First-principles data

Q: What does rev-vdW-DF2 give for CH3CHCH2* → CH2CHCH2* + H* on Rh(111) already carrying 4.0 × 10¹⁴ CH3C/cm² (lateral cell area: 1.01 nm²) (remark: this method missed its lab check on clean surfaces' barriers; any barrier to entering the layer is left out)?
A: The transition-state energy relative to the gas-phase reactant is -0.68 eV.

Q: What does rev-vdW-DF2 give for the reaction C6H6* → cyclo[CCHCHCHCHCH]* + H* on Si-terminated tetragonal MoSi2(112) precovered with 16.9 Si per nm² (lateral cell area: 1.24 nm²) (remark: this method missed its lab check on clean surfaces' barriers; the layer has a lower arrangement that the search missed; the surface itself rearranges; counts from the reactant's rearranged layer; the top may be too high, as its layer is in a higher form than the reactant's)?
A: The transition-state energy relative to the gas-phase reactant is 0.64 eV and the change in transition-state energy from the clean surface, with both energies relative to the gas is 0.21 eV.

Q: What does RPBE//rev-vdW-DF2 give for N2H4* → NH2NH* + H* on Mo(110) already carrying 7.1 × 10¹⁴ F adatoms/cm² (lateral cell area: 1.12 nm²) (remark: the layer rearranges into a higher form than its reference, and a lower one may exist; any barrier to entering the layer is left out)?
A: The transition-state energy relative to the gas-phase reactant is 0.21 eV.

Q: What does r²SCAN+rVV10//rev-vdW-DF2 give for the surface reaction SiH3N(C(CH3)(NCH3))(CH3)(ads) → Me-amd(ads) + SiH3(ads) on Ru(0001) (Me-amd: N,N'-dimethylacetamidinate) (remark: the same calculation in rev-vdW-DF2 missed its lab check; it probably has a faster way to split; only an estimate, as no saddle converged; a reactant or product has no intact minimum)?
A: The transition-state energy relative to the gas-phase reactant is -3.36 eV.

Q: What does RPBE//rev-vdW-DF2 give for the decomposition of surface-bound SiCl(CH3)3 to surface-bound Si(CH3)3 and chlorine adatom on Ir(111)?
A: The transition-state energy relative to the gas-phase reactant is 1.46 eV.

Q: What does RPBE//rev-vdW-DF2 give for the loss of SiI3 from adsorbed cyclo[CH(SiI3)CHCHCHCH] to give Cp(ads) and SiI3(ads) on C49-TiSi2(021) terminated by silicon (cell setting a < c < b)?
A: The transition-state energy relative to the gas-phase reactant is 1.34 eV.